Simulation summary

N12 run on MoPO4 (space group Cmcm) (remark: not the ground state; doubtful: the moment doesn't fit the electron count, so bands are partly filled on this k-mesh) finished: largest spin moment on one atom = 2.483 μB
vdW-DF2 run on Rb2NiCl5 (space group I4mm), (100) face, film thickness 10.5 Å finished: largest spin moment on one atom = 0.670 μB